Task: estimate the MACE-MPA-0 (machine-learned potential) result for a (10-11) slab of rhombohedral intermetallic Ca<sub>4</sub>Ga<sub>2</sub>Al (R-3m) (4.4 Å film).
Answer: surface energy 0.6 J/m2

Task: estimate the DFT (r2SCAN) result for a (100) slab of tetragonal calcium rhodium germanide (CaRh<sub>2</sub>Ge<sub>2</sub>) (I4/mmm) (4.1 Å film).
Answer: surface energy 1.5 J/m2